DFT results

When an ordered monolayer of the phosphonic acid C7H9O3P (R-PO(OH)2 → RPO3H* + ½ H2, R = benzyl) on bare Al(111) is calculated with rev-vdW-DF2 (remark: this kind of calculation missed its lab check), the packing density with the lowest energy per molecule among 3.63, 4.15 and 4.84 is 3.63 molecules/nm².

When an ordered monolayer of the aminosilane C8H21NSi (O-H* + R-SiMe2(NMe2) → O-SiMe2R* + HNMe2, R = butyl) on 4H-SiC(0001) with one OH on every top-layer Si atom is calculated with r2SCAN+rVV10 on rev-vdW-DF2 geometries (remark: this kind of calculation missed its lab check; on the hexagonally stacked one of this polytype's two terraces; at one density or more, the reference surface relaxed to a lower form), the packing density with the lowest energy per molecule among 2.04, 2.44 and 3.05 is 2.04 molecules/nm².

When an ordered monolayer of the thiol C12H23F3S (R-SH → RS* + H*, R = 12,12,12-trifluorododecyl, H* on a surface anion) on uncoated rutile-phase TiO<sub>2</sub>(110) is calculated with r2SCAN+rVV10 on rev-vdW-DF2 geometries (remark: this kind of calculation missed its lab check; sensitive to the slab's thickness; at one density or more, not every molecule is bonded to the surface; at one density or more, protons moved, so the layer isn't quite the equation's product), the packing density with the lowest energy per molecule among 2.61, 3.49 and 3.92 is 2.61 molecules/nm².